{"formula": "La2Mg7", "sg": "R-3m, no. 166", "xc": "r2SCAN meta-GGA", "formation energy from the elements [eV atom⁻¹]": -0.10}
{"formula": "Bi2Br6Cl3Cs3", "sg": "P-3m1, no. 164", "xc": "r2SCAN+rVV10", "n(Cs 5p) per atom summed over filled states": 6.0, "occupied Cs 5p band centre relative to the VBM [eV]": -7.05, "n(Bi 6s) per atom summed over filled states": 2.0, "occupied Bi 6s band centre relative to the VBM [eV]": -9.37, "n(Bi 6p) per atom summed over filled states": 2.0, "n(Br 4p) per atom summed over filled states": 5.5}
{"formula": "C16H14N2O5", "sg": "P-1, no. 2", "xc": "HSE06 hybrid DFT", "calculated Eg^dir [eV]": 1.71, "calculated Eg (with SOC) [eV]": 1.67}
{"formula": "Ba2HfS4", "sg": "Pnma, no. 62", "xc": "r2SCAN+rVV10 shifted to the HSE06 gap", "refractive index at 589 nm for light polarized along a": 2.39, "RI at 589 nm (along b)": 2.35, "refractive index for 589 nm light polarised parallel to the c-axis": 2.30}
{"formula": "Ti2NbZn2", "sg": "P-1", "xc": "r2SCAN meta-GGA", "imaginary part of the interband dielectric function at 0.5 eV": 82, "imaginary part of the interband dielectric function at 0.75 eV": 55, "imaginary part of the interband dielectric function at 1 eV": 41, "imaginary part of the interband dielectric function at 1.25 eV": 35, "imaginary part of the interband dielectric function at 1.5 eV": 29, "imaginary part of the interband dielectric function at 2 eV": 24}
{"formula": "CuZnSe2", "sg": "Cm", "xc": "r2SCAN meta-GGA", "luminous transmittance of a 10 nm thick film [%]": 89, "spectral width of the hyperbolic regime [eV]": 0.00, "average interband ε₂ between 800 and 2500 nm": 12}
{"formula": "DyTiGe", "sg": "P4/nmm", "xc": "r2SCAN meta-GGA", "remark": "4f moments left out", "logarithmic volume derivative of the magnetic moment": 0.36, "bulk modulus −V(∂P/∂V) [GPa]": 93.6}
{"formula": "Ge2Pt7Sb", "sg": "I4/mmm, no. 139", "xc": "r2SCAN meta-GGA", "imaginary part of the interband dielectric function at 3 eV": 16, "imaginary part of the interband dielectric function at 5 eV": 7.8}
{"formula": "CaRu3Ta2", "sg": "P4/mmm, no. 123", "xc": "r2SCAN meta-GGA", "ρλ along the worst axis [×10⁻¹⁶ Ω m²]": 41.4}
{"formula": "Al6Cu6La", "sg": "Immm, no. 71", "xc": "r2SCAN meta-GGA", "orbital-resolved DOS at EF for La 5d (eV⁻¹ per La atom)": 0.53, "orbital-resolved DOS at EF for La 4f (eV⁻¹ per La atom)": 0.066, "orbital-resolved DOS at EF for Cu 3d (eV⁻¹ per Cu atom)": 0.081, "orbital-resolved DOS at EF for Al 3p (eV⁻¹ per Al atom)": 0.25}
{"formula": "potassium tetrachlorogallate", "sg": "Pnna, no. 52", "xc": "r2SCAN+rVV10", "electron m* (∥ a) [m0]": 0.55, "me* along b [m0]": 0.61, "electron effective mass along the c axis [m0]": 0.61}
{"formula": "PtSnTe", "sg": "Pca2_1, no. 29", "xc": "r2SCAN meta-GGA", "principal EFG component Vzz at the Sn site [×10²¹ V/m²]": 19.5, "Sn-site field-gradient asymmetry parameter": 0.14, "principal EFG component Vzz at the Te site [×10²¹ V/m²]": -10.9, "Te-site field-gradient asymmetry parameter": 0.11}